Calculated properties

Q: What does r2SCAN+rVV10 with HSE06 band edges give for F-43m GaP(110) on Pnma GdGaO3(001) (remark: 4f levels left out)?
A: The valence band lineup (GaP measured from GdGaO₃) is 2.89 eV and the conduction band lineup (GaP measured from GdGaO₃) is -0.726 eV.